Within r2SCAN, La8PbC in P-31m is found to have a volume of 33.3 Å³/atom.
Within r²SCAN+rVV10, Sr(OH)F in Pnma is found to have a volume of 11.6 Å³/atom.
CoBe4Al in F-43m was studied in PBE, where its volume equals 8.8 Å³/atom.
Within r²SCAN+rVV10, KSnP in R3m is found to have a volume of 29.1 Å³/atom.
Y4In2O in I4/mmm was studied in r2SCAN, where its volume equals 25.2 Å³/atom.
Within r2SCAN, Rh2O3 in C2/m is found to have a volume of 11.8 Å³/atom.
Rb2CoCrO4 in I-4 was studied in PBE, where its volume equals 16.6 Å³/atom.
Within HSEsol, K2LiAlP2 in Ibam is found to have a volume of 22.4 Å³/atom.
Mn(NH3)S in P-1 was studied in r²SCAN+rVV10, where its volume equals 12.5 Å³/atom.
Within r²SCAN+U, MnFeO3 in C2/c is found to have a volume of 11.1 Å³/atom.
Within r²SCAN+rVV10, VMnNi2Sb2 in R3m is found to have a volume of 16.7 Å³/atom.
Co3Ti2Br12 in Cm was studied in r²SCAN+U+rVV10, where its volume equals 26.6 Å³/atom.
Within r2SCAN, KLaMgMoO6 in F-43m is found to have a volume of 12.2 Å³/atom.
Mg2CdAs2 in Cm was studied in r²SCAN+rVV10, where its volume equals 21.7 Å³/atom.
LiSr2Rh3 in R-3m was studied in PBEsol, where its volume equals 18.9 Å³/atom.
cubic Tl2HfCl6 in Fm-3m was studied in PBE, where its volume equals 30.2 Å³/atom.